DFT results

BaGa2Se4 (space group I422, no. 97), element: Ba
functional: PBEsol, harmonic
frequency of the lowest optical phonon at the zone's centre by PBEsol (negative if imaginary): 33 cm⁻¹
highest phonon at Γ without the LO shift by PBEsol: 281 cm⁻¹
lowest phonon among the waves that double the cell (negative if imaginary) by PBEsol: 32 cm⁻¹
most imaginary phonon (negative, or 0 if there is none) by PBEsol: 0 cm⁻¹
top of the phonon spectrum by PBEsol: 283 cm⁻¹
mean phonon frequency by PBEsol: 137 cm⁻¹